Calculated properties

[vdW-DF3-opt2] WAl5 (#182): density of states within about 0.4 eV of the Fermi level = 0.195 states/eV per atom
[SOGGA] NaYTl2Cl6 (#148), (11-20)-oriented surface, 7.5 Å thick film: electron affinity = 2.5 eV
[r2SCAN+rVV10] TiSn4S5Se5, nanosheet (remark: doubtful): ionization potential = 6.3 eV
[hybrid DFT (HSE06)] BaIrPtGa2 (P4/nmm): density of states within about 0.2 eV of the Fermi level = 0.351 states/eV per atom